Pb₂BaTe₃ in P3̄m1, under biaxial strain of +0.5% in the (0001) plane
functional: DFT-HSE06
energy at which optical absorption first reaches 10 per micrometre: 2.384 eV
reflectance (589 nm): 37.74 %
real refractive index (589 nm): 4.184
optical extinction coefficient at a wavelength of 589 nm: 0.089
real refractive index (193 nm): 0.908
optical extinction coefficient at a wavelength of 193 nm: 1.368